Simulation summary

Zn17MnHf in #160
functional: r2SCAN
product of resistivity and electron mean free path along the least favourable axis: 23.7 ×10⁻¹⁶ Ω m²
spin polarization of the current: -12 %

SnHgCu2Te2S2 in #5
functional: r2SCAN+rVV10
mean Bader atomic volume of copper: 15.5 Å^3
mean Bader atomic volume of mercury: 26.5 Å^3
mean Bader atomic volume of tin: 22.8 Å^3
mean Bader atomic volume of tellurium: 35.1 Å^3
mean Bader atomic volume of sulfur: 25.2 Å^3

YLi3Br6 in #15
functional: r2SCAN+rVV10
electron effective mass m*: 1.50 m_0

Cs2PbCd2S4 in C2/m
functional: HSE06
calculated energy band gap: 2.59 eV